{"formula": "AlN(10-10), with one NH2 on each top Al and one H on each top N, after replacing 1.1 NH2 per nm² by Cl", "case": "reaction NH2(surface) + 1/2 Cl2(g) → Cl(surface) + 1/2 N2(g) + H2(g), in-plane supercell area: 0.93 nm2", "xc": "HSE06//r2SCAN+rVV10", "remark": "not checked against measurements", "coverage-averaged reaction energy, 0 → this coverage [eV]": -0.91}
{"formula": "initially clean NiSi(010) (Pnma setting, b the shortest axis) after adsorption of 3.5 Br/nm²", "case": "reaction Br(g) → Br(surface), in-plane supercell area: 1.13 nm2", "xc": "rev-vdW-DF2//r2SCAN+rVV10", "remark": "not checked against measurements; a rebuilt layer, which a real surface needn't reach; the starting surface has a lower form", "coverage-averaged reaction energy, 0 → this coverage [eV]": -3.10}
{"formula": "rearranged bare monoclinic HfO₂(001) after adsorption of 11.4 HF/nm²", "case": "reaction HF(g) → HF(surface, split or whole), in-plane supercell area: 1.05 nm2", "xc": "RPBE//r2SCAN+rVV10", "remark": "not checked against measurements; a rebuilt layer, which a real surface needn't reach", "coverage-averaged reaction energy, 0 → this coverage [eV]": -1.02, "mean reaction energy between 8.5 nm⁻² and this coverage [eV]": -0.53}
{"formula": "initially bare Cu(110), after adsorbing 16.7 S per nm²", "case": "reaction 1/2 S2(g) → S(surface), 0.72 nm² cell", "xc": "RPBE//r2SCAN+rVV10", "remark": "r2SCAN+rVV10 missed its lab check; a rebuilt layer, which a real surface needn't reach", "coverage-averaged reaction energy, 0 → this coverage [eV]": -1.10, "mean reaction energy between 11.2 nm⁻² and this coverage [eV]": -0.83}
{"formula": "initially bare β-Si3N4(10-10), after adsorbing 4.5 Cl per nm²", "case": "reaction Cl(g) → Cl(surface), 1.32 nm² cell", "xc": "HSE06//r2SCAN+rVV10", "remark": "not checked against measurements; a rebuilt layer, which a real surface needn't reach", "coverage-averaged reaction energy, 0 → this coverage [eV]": -3.81}
{"formula": "bare Ni(100) following nitrogen adsorption, 1.0 × 10¹⁴ cm⁻² N added", "case": "reaction NH3(g) → N(surface) + 3/2 H2(g), in-plane supercell area: 0.96 nm2", "xc": "r2SCAN+rVV10", "remark": "this method missed its lab check; its electronic state is in doubt", "coverage-averaged reaction energy, 0 → this coverage [eV]": -0.19}
{"formula": "bare Ru(0001) following nitrogen adsorption, 7.9 × 10¹⁴ cm⁻² N added", "case": "reaction NH3(g) → N(surface) + 3/2 H2(g), in-plane supercell area: 0.76 nm2", "xc": "rev-vdW-DF2//r2SCAN+rVV10", "remark": "r2SCAN+rVV10 missed its lab check", "coverage-averaged reaction energy, 0 → this coverage [eV]": 0.16}
{"formula": "Si(110) with top-site H termination (one H per top Si atom) and 0.8 F per nm² substituted for H", "case": "reaction H(surface) + HF(g) → F(surface) + H2(g), in-plane supercell area: 1.25 nm2", "xc": "RPBE//r2SCAN+rVV10", "remark": "r2SCAN+rVV10 missed its lab check on metals", "coverage-averaged reaction energy, 0 → this coverage [eV]": -0.84}
{"formula": "bare Ir(111) following hydrogen adsorption, 7.9 × 10¹⁴ cm⁻² H added", "case": "reaction H(g) → H(surface), in-plane supercell area: 0.76 nm2", "xc": "rev-vdW-DF2//r2SCAN+rVV10", "remark": "r2SCAN+rVV10 missed its lab check", "coverage-averaged reaction energy, 0 → this coverage [eV]": -2.88}
{"formula": "bare Al(110) following fluorine adsorption, 4.4 × 10¹⁴ cm⁻² F added", "case": "reaction 1/2 F2(g) → F(surface), in-plane supercell area: 0.90 nm2", "xc": "rev-vdW-DF2//r2SCAN+rVV10", "remark": "r2SCAN+rVV10 missed its lab check; a rebuilt layer, which a real surface needn't reach", "coverage-averaged reaction energy, 0 → this coverage [eV]": -4.51, "mean reaction energy between 2.2 nm⁻² and this coverage [eV]": -4.70}
{"formula": "rearranged model of amorphous Al₂O₃ with OH termination in which chlorine replaces 5.4 OH groups per square nanometer", "case": "reaction OH(surface) + HCl(g) → Cl(surface) + H2O(g), in-plane supercell area: 1.11 nm2", "xc": "rev-vdW-DF2//r2SCAN+rVV10", "remark": "not checked against measurements; a rebuilt layer, which a real surface needn't reach; one patch of a glass that a learned potential made", "coverage-averaged reaction energy, 0 → this coverage [eV]": 0.06, "mean reaction energy between 3.6 nm⁻² and this coverage [eV]": 0.27}
{"formula": "initially clean bixbyite Y₂O₃(111) with 1.5 O atoms per nm² each replaced by 2 Cl", "case": "reaction O(surface) + 2 HCl(g) → 2 Cl(surface) + H2O(g), in-plane supercell area: 1.94 nm2", "xc": "r2SCAN+rVV10", "remark": "not checked against measurements", "coverage-averaged reaction energy, 0 → this coverage [eV]": -3.81, "mean reaction energy between 0.5 nm⁻² and this coverage [eV]": -3.74}